Calculated properties

When MnNb2Te6 (space group C2/m) is calculated with r2SCAN+rVV10, the 3d-projected local density of states at the Fermi level per eV per manganese atom is 0.17, the 4d-projected local density of states at the Fermi level per eV per niobium atom is 0.90, the 5s-projected local density of states at the Fermi level per eV per tellurium atom is 0.010 and the 5p-projected local density of states at the Fermi level per eV per tellurium atom is 0.27.

We ran r2SCAN+rVV10 on Hg5Te4Se (space group R3m) and found that its 5d-projected local density of states at the Fermi level per eV per mercury atom is 0.002, its 5s-projected local density of states at the Fermi level per eV per tellurium atom is 0.00, its 5p-projected local density of states at the Fermi level per eV per tellurium atom is 0.028 and its 4p-projected local density of states at the Fermi level per eV per selenium atom is 0.006.

When L10 NiPt (space group P4/mmm) is calculated with r²SCAN, the 3d-projected local density of states at the Fermi level per eV per nickel atom is 1.30 and the 5d-projected local density of states at the Fermi level per eV per platinum atom is 0.51.

We ran r²SCAN on BiAu3 (space group R-3m) and found that its 5d-projected local density of states at the Fermi level per eV per gold atom is 0.088, its 6s-projected local density of states at the Fermi level per eV per bismuth atom is 0.012 and its 6p-projected local density of states at the Fermi level per eV per bismuth atom is 0.69.

We ran r²SCAN on In6Rh5 (space group Immm) and found that its 4d-projected local density of states at the Fermi level per eV per rhodium atom is 0.52, its 5s-projected local density of states at the Fermi level per eV per indium atom is 0.025 and its 5p-projected local density of states at the Fermi level per eV per indium atom is 0.22.

We ran r²SCAN on PtAs (space group P-3m1) and found that its 5d-projected local density of states at the Fermi level per eV per platinum atom is 0.20, its 4s-projected local density of states at the Fermi level per eV per arsenic atom is 0.037 and its 4p-projected local density of states at the Fermi level per eV per arsenic atom is 0.39.

We ran r²SCAN on AlCuMn2 (space group P4mm) and found that its 3d-projected local density of states at the Fermi level per eV per manganese atom is 0.50, its 3d-projected local density of states at the Fermi level per eV per copper atom is 0.068 and its 3p-projected local density of states at the Fermi level per eV per aluminum atom is 0.19.

When Co4MnMo (space group F-43m) is calculated with r²SCAN, the 4d-projected local density of states at the Fermi level per eV per molybdenum atom is 1.50, the 3d-projected local density of states at the Fermi level per eV per manganese atom is 0.48 and the 3d-projected local density of states at the Fermi level per eV per cobalt atom is 0.73.

We ran r²SCAN on Ca6Au5Ge (space group Cmmm) and found that its 3d-projected local density of states at the Fermi level per eV per calcium atom is 0.43, its 5d-projected local density of states at the Fermi level per eV per gold atom is 0.041, its 4s-projected local density of states at the Fermi level per eV per germanium atom is 0.022 and its 4p-projected local density of states at the Fermi level per eV per germanium atom is 0.49.

We ran r2SCAN+rVV10 on Y3Se2 (space group P-3m1) and found that its 4d-projected local density of states at the Fermi level per eV per yttrium atom is 0.84 and its 4p-projected local density of states at the Fermi level per eV per selenium atom is 0.078.

When AlGaCoFe (space group I-4m2) is calculated with r²SCAN, the 3d-projected local density of states at the Fermi level per eV per iron atom is 0.38, the 3d-projected local density of states at the Fermi level per eV per cobalt atom is 0.37, the 4s-projected local density of states at the Fermi level per eV per gallium atom is 0.007, the 4p-projected local density of states at the Fermi level per eV per gallium atom is 0.094 and the 3p-projected local density of states at the Fermi level per eV per aluminum atom is 0.078.

We ran r²SCAN on Cu5Si2 (space group Cmcm) and found that its 3d-projected local density of states at the Fermi level per eV per copper atom is 0.12 and its 3p-projected local density of states at the Fermi level per eV per silicon atom is 0.52.

We ran r²SCAN on InAg2Mg6 (space group Immm) and found that its 4d-projected local density of states at the Fermi level per eV per silver atom is 0.027, its 5s-projected local density of states at the Fermi level per eV per indium atom is 0.077 and its 5p-projected local density of states at the Fermi level per eV per indium atom is 0.46.

When Sn2Y6TeSe3 (space group C2/m) is calculated with r2SCAN+rVV10, the 4d-projected local density of states at the Fermi level per eV per yttrium atom is 0.47, the 5s-projected local density of states at the Fermi level per eV per tin atom is 0.002, the 5p-projected local density of states at the Fermi level per eV per tin atom is 0.16, the 5s-projected local density of states at the Fermi level per eV per tellurium atom is 0.004, the 5p-projected local density of states at the Fermi level per eV per tellurium atom is 0.074 and the 4p-projected local density of states at the Fermi level per eV per selenium atom is 0.053.

When Pt6Pd2La2Sb (space group Amm2) is calculated with r²SCAN, the 5d-projected local density of states at the Fermi level per eV per lanthanum atom is 0.32, the 4f-projected local density of states at the Fermi level per eV per lanthanum atom is 0.044, the 4d-projected local density of states at the Fermi level per eV per palladium atom is 0.32, the 5d-projected local density of states at the Fermi level per eV per platinum atom is 0.37, the 5s-projected local density of states at the Fermi level per eV per antimony atom is 0.059 and the 5p-projected local density of states at the Fermi level per eV per antimony atom is 0.37.

We ran r²SCAN on InNb4S8 (space group P63/mmc) and found that its 5s-projected local density of states at the Fermi level per eV per indium atom is 0.15, its 5p-projected local density of states at the Fermi level per eV per indium atom is 0.035, its 4d-projected local density of states at the Fermi level per eV per niobium atom is 0.73 and its 3p-projected local density of states at the Fermi level per eV per sulfur atom is 0.083.